Computed values

trigonal CsYPuBr6 (P-31c); r2SCAN+U; minimum yttrium–bromine bond distance d_min 2.81 Å; minimum plutonium–bromine bond distance d_min 3.02 Å; minimum cesium–bromine bond distance d_min 3.65 Å
triclinic C20H34N4O8Pd (P-1); r2SCAN+rVV10; minimum hydrogen–carbon bond distance d_min 1.09 Å; minimum nitrogen–oxygen bond distance d_min 1.23 Å; minimum carbon–oxygen bond distance d_min 1.26 Å; minimum nitrogen–carbon bond distance d_min 1.33 Å; minimum palladium–oxygen bond distance d_min 2.01 Å
trigonal K6V3Cl14 (P3); r2SCAN+U+rVV10; minimum vanadium–chlorine bond distance d_min 2.23 Å; minimum potassium–chlorine bond distance d_min 2.98 Å
triclinic C12H8Cl3NO2S (P-1); r2SCAN+rVV10; minimum hydrogen–nitrogen bond distance d_min 1.02 Å; minimum carbon–hydrogen bond distance d_min 1.08 Å; nearest-neighbour spacing d(C–C) 1.38 Å; minimum oxygen–sulfur bond distance d_min 1.44 Å; minimum carbon–chlorine bond distance d_min 1.73 Å
monoclinic Sr2YNpS6 (P21/c); r2SCAN+rVV10; minimum neptunium–sulfur bond distance d_min 2.59 Å; minimum yttrium–sulfur bond distance d_min 2.69 Å; minimum strontium–sulfur bond distance d_min 2.96 Å
monoclinic NaTl2UCl6 (C2/m); r2SCAN+U; minimum uranium–chlorine bond distance d_min 2.75 Å; minimum sodium–chlorine bond distance d_min 2.77 Å; minimum thallium–chlorine bond distance d_min 3.24 Å
monoclinic YGeS3 (P21/c); r2SCAN meta-GGA; minimum germanium–sulfur bond distance d_min 2.20 Å; minimum yttrium–sulfur bond distance d_min 2.77 Å
orthorhombic Ca3IrAg2 (Cmmm); r2SCAN meta-GGA; minimum calcium–iridium bond distance d_min 2.96 Å; minimum calcium–silver bond distance d_min 3.03 Å
monoclinic V6C5 (C2/m); r2SCAN meta-GGA; minimum vanadium–carbon bond distance d_min 1.92 Å
orthorhombic Y2RuPtAl4 (Amm2); r2SCAN meta-GGA; minimum ruthenium–aluminum bond distance d_min 2.55 Å; minimum platinum–aluminum bond distance d_min 2.56 Å; minimum yttrium–ruthenium bond distance d_min 2.82 Å; minimum yttrium–platinum bond distance d_min 2.88 Å
monoclinic Hg2Cr2TaSe6 (C2/m); r2SCAN+rVV10; minimum chromium–selenium bond distance d_min 2.52 Å; minimum tantalum–selenium bond distance d_min 2.57 Å; minimum mercury–selenium bond distance d_min 3.23 Å
tetragonal GaZrSe (I4/mmm); r2SCAN meta-GGA; nearest-neighbour spacing d(Ga–Ga) 2.62 Å; minimum zirconium–selenium bond distance d_min 2.79 Å
GePoO4 (I41/amd); r2SCAN meta-GGA; minimum germanium–oxygen bond distance d_min 1.75 Å; minimum polonium–oxygen bond distance d_min 2.28 Å
monoclinic K2Ca3Br8 (C2/m); r2SCAN+rVV10; minimum calcium–bromine bond distance d_min 2.85 Å; minimum potassium–bromine bond distance d_min 3.22 Å
orthorhombic MgB12C2 (Imma); r2SCAN meta-GGA; nearest-neighbour spacing d(B–B) 1.63 Å; minimum boron–carbon bond distance d_min 1.64 Å; minimum magnesium–carbon bond distance d_min 2.28 Å
Tl3U2NpSe6 (C2/m); r2SCAN+rVV10; minimum uranium–selenium bond distance d_min 2.94 Å; minimum neptunium–selenium bond distance d_min 2.95 Å; minimum thallium–selenium bond distance d_min 3.30 Å
orthorhombic La3In5 (Cmcm); r2SCAN meta-GGA; nearest-neighbour spacing d(In–In) 3.02 Å; minimum lanthanum–indium bond distance d_min 3.25 Å
tetragonal LaAgAuGe2 (I-4m2); r2SCAN meta-GGA; nearest-neighbour spacing d(Ge–Ge) 2.46 Å; minimum silver–germanium bond distance d_min 2.64 Å; minimum gold–germanium bond distance d_min 2.64 Å; minimum lanthanum–germanium bond distance d_min 3.34 Å
tetragonal LaRuRhGa2 (I-4m2); r2SCAN meta-GGA; minimum rhodium–gallium bond distance d_min 2.47 Å; minimum ruthenium–gallium bond distance d_min 2.47 Å; minimum lanthanum–ruthenium bond distance d_min 3.27 Å
CaRhSn2 (Cmcm); r2SCAN meta-GGA; minimum rhodium–tin bond distance d_min 2.72 Å; minimum calcium–rhodium bond distance d_min 3.01 Å
tetragonal Y2PdPt2 (P4/mbm); r2SCAN meta-GGA; nearest-neighbour spacing d(Pt–Pt) 2.76 Å; minimum yttrium–platinum bond distance d_min 2.78 Å; minimum palladium–platinum bond distance d_min 2.94 Å
Mo3IrB3 (Cmcm); r2SCAN meta-GGA; nearest-neighbour spacing d(B–B) 1.83 Å; minimum iridium–boron bond distance d_min 2.18 Å; minimum molybdenum–boron bond distance d_min 2.30 Å
C6H4IN3 (P21/c); r2SCAN+rVV10; minimum carbon–hydrogen bond distance d_min 1.08 Å; nearest-neighbour spacing d(N–N) 1.31 Å; minimum carbon–nitrogen bond distance d_min 1.34 Å; minimum carbon–iodine bond distance d_min 2.09 Å
tetragonal Sr5CaZn4 (P4/mmm); r2SCAN meta-GGA; minimum strontium–zinc bond distance d_min 3.32 Å; nearest-neighbour spacing d(Ca–Ca) 3.91 Å
SrRuO4Cl (P-1); r2SCAN meta-GGA; minimum ruthenium–oxygen bond distance d_min 1.70 Å; minimum strontium–oxygen bond distance d_min 2.60 Å; minimum strontium–chlorine bond distance d_min 2.93 Å
orthorhombic HfTiZn2In (Amm2); r2SCAN meta-GGA; nearest-neighbour spacing d(Zn–Zn) 2.46 Å; minimum zinc–indium bond distance d_min 2.64 Å; minimum titanium–zinc bond distance d_min 2.78 Å; minimum hafnium–zinc bond distance d_min 2.85 Å
monoclinic Rb2KBiBr6 (P21/c); r2SCAN+rVV10; minimum bismuth–bromine bond distance d_min 2.85 Å; minimum potassium–bromine bond distance d_min 3.15 Å; minimum rubidium–bromine bond distance d_min 3.39 Å
monoclinic La4SiBiSe2 (P2/m); r2SCAN+rVV10; minimum lanthanum–silicon bond distance d_min 3.07 Å; minimum lanthanum–selenium bond distance d_min 3.08 Å; minimum lanthanum–bismuth bond distance d_min 3.19 Å
orthorhombic CaY2Se4 (Cmcm); r2SCAN+rVV10; minimum yttrium–selenium bond distance d_min 2.78 Å; minimum calcium–selenium bond distance d_min 2.88 Å
rhombohedral Sb2Po2Se (R-3m); r2SCAN+rVV10; minimum antimony–selenium bond distance d_min 3.02 Å; minimum antimony–polonium bond distance d_min 3.06 Å
triclinic C12H12Cl2N2O4S (P-1); r2SCAN+rVV10; minimum hydrogen–nitrogen bond distance d_min 1.04 Å; minimum carbon–hydrogen bond distance d_min 1.08 Å; nearest-neighbour spacing d(C–C) 1.38 Å; minimum oxygen–sulfur bond distance d_min 1.46 Å; minimum carbon–chlorine bond distance d_min 1.72 Å
Hf3Mo2Au (P4/mmm); r2SCAN meta-GGA; minimum hafnium–molybdenum bond distance d_min 2.81 Å; minimum hafnium–gold bond distance d_min 2.96 Å